Simulation summary

compound, case, functional, mean O–Si distance over 2 neighbors of the defect O atom in a 64-site cell with one k-point [Å]
Si, "substitutional oxygen impurity (O_{Si}), orthorhombic C_2v center, charge q = +1", HSE06 at r2SCAN's lattice, 1.710